Calculations on a (001)-oriented CoAl₁₂ surface (Im3̄, no. 204) (11.1 Å slab) with DFT-LDA yield a work function of 4.19 eV.
With r2SCAN meta-GGA, we obtain for a Nb atom occupying a Ta lattice site (next to 5 As, 3 P and 3 Ta) in Ta₃MoAs₄P₄ (Cm, no. 8) (sublattice concentration 1/9) a density of states within about 0.4 eV of the Fermi level of 0.276 states/eV per atom.